Crystal & Symmetry & Functional & Result \\
\hline
hexagonal rubidium yttrium telluride RbYTe₂ & #194 & r2SCAN+rVV10 & average on-site force constant of Rb 31 N/m; average on-site force constant of Y 96 N/m; average on-site force constant of Te 75 N/m \\
orthorhombic rubidium silver niobium selenide Rb₂AgNbSe₄ & #70 & r2SCAN+rVV10 & average on-site force constant of Rb 24 N/m; average on-site force constant of Ag 66 N/m; average on-site force constant of Nb 351 N/m; average on-site force constant of Se 114 N/m \\